{"compound": "I-42m NiSi3P4(101) on Pnna BiTaO4(010)", "method": "r2SCAN+rVV10 with HSE06 band edges", "valence band offset of NiSi3P4 with respect to BiTaO4 [eV]": 2.55, "conduction band offset of NiSi3P4 with respect to BiTaO4 [eV]": -0.75}
{"compound": "La2Ni3 on 3C-SiC(110)", "method": "r2SCAN with HSE06 band edges", "remark": "this method failed its lab check", "ΦBn [eV]": 0.57, "ΦBp [eV]": 1.65}
{"compound": "interface between Mo3Ge and InGaAs2(001)", "method": "r2SCAN", "interface energy per unit area [J/m2]": 1.06}
{"compound": "ferroelectric orthorhombic ZrO2(100) grown on orthorhombic SrCO3(101)", "method": "r2SCAN+rVV10", "interfacial work of separation [J/m2]": 1.11, "closest atomic contact across the interface [Å]": 2.29, "interfacial dipole [eV]": 2.15}
{"compound": "Pnma GdGaO3(110) on I41/amd NbBO4(110)", "method": "r2SCAN+rVV10 with HSE06 band edges", "remark": "4f levels left out", "valence band offset of GdGaO3 with respect to NbBO4 [eV]": 0.19, "conduction band offset of GdGaO3 with respect to NbBO4 [eV]": 1.71}
{"compound": "P-3m1 Sb2Te(0001) on P42/mnm FeGa3(111)", "method": "r2SCAN+rVV10 with HSE06 band edges", "remark": "this method failed a lab check: a barrier's change between two metals on one substrate", "ΦBn [eV]": 0.29, "ΦBp [eV]": 0.63}
{"compound": "interface between Pt2Sn3 and CdS(0001)", "method": "r2SCAN", "interface energy per unit area [J/m2]": 0.31}
{"compound": "NiAl(110) on CaWO4(112) (scheelite type)", "method": "r2SCAN+rVV10", "remark": "this method failed its lab check", "interfacial work of separation [J/m2]": 0.60, "W_adh (upper limit 2 × metal surface energy) [J/m2]": 0.60, "wetting angle θ [deg]": 135}
{"compound": "Pt(111) on ZrO2(001) (baddeleyite structure)", "method": "r2SCAN+rVV10 with HSE06 band edges", "ΦBn [eV]": 1.91}
{"compound": "cubic CuBr(110) grown on tetragonal AgInS2(110)", "method": "r2SCAN+rVV10", "interfacial work of separation [J/m2]": 0.75, "minimum atom–atom separation across the interface [Å]": 2.18, "interfacial dipole [eV]": -0.08}
{"compound": "Ag(001) on BaF2(111) (fluorite type)", "method": "r2SCAN+rVV10 with HSE06 band edges", "ΦBn [eV]": 3.37}
{"compound": "tetragonal Ca2ZnN2(110)/α-BiTaO4(110) heterojunction", "method": "r2SCAN+rVV10 with HSE06 band edges", "valence band offset of Ca2ZnN2 with respect to BiTaO4 [eV]": 2.02, "conduction band offset of Ca2ZnN2 with respect to BiTaO4 [eV]": -0.59}